First-principles data

## La₄AsS₃ in I4/mmm, (101) slab, terminated by half a layer of LaS, with LaS and LaAs beneath
r2SCAN+rVV10 results
E_surf: 1.13 J m-2